Calculated properties

La5Ir2Sn (space group I4/mcm, No. 140), 119Sn Mössbauer effect by DFT (r2SCAN) -> δ(Sn) relative to CaSnO3 or SnO2 1.83 mm/s, Sn quadrupole splitting 0.28 mm/s, V_zz(Sn) -3.34 ×10²¹ V/m², quadrupole asymmetry parameter for tin 0.00
Ba3In2Sn2 (space group C2/m, No. 12), 119Sn Mössbauer effect by DFT (r2SCAN) -> δ(Sn) relative to CaSnO3 or SnO2 2.07 mm/s, Sn quadrupole splitting -1.54 mm/s, V_zz(Sn) 16.5 ×10²¹ V/m², quadrupole asymmetry parameter for tin 0.90
Y10In3Sn3 (space group P-62m, No. 189), 119Sn Mössbauer effect by DFT (r2SCAN) -> δ(Sn) relative to CaSnO3 or SnO2 1.79 mm/s, Sn quadrupole splitting -1.00 mm/s, V_zz(Sn) 12.0 ×10²¹ V/m², quadrupole asymmetry parameter for tin 0.12
LiSnO(AsO4) (space group C2/c, No. 15), 119Sn Mössbauer effect by DFT (r2SCAN) -> δ(Sn) relative to CaSnO3 or SnO2 0.00 mm/s, Sn quadrupole splitting 1.77 mm/s, V_zz(Sn) -21.0 ×10²¹ V/m², quadrupole asymmetry parameter for tin 0.30
NbPd9Sn2 (space group P4/mmm, No. 123), 119Sn Mössbauer effect by DFT (r2SCAN) -> δ(Sn) relative to CaSnO3 or SnO2 1.65 mm/s, Sn quadrupole splitting -0.02 mm/s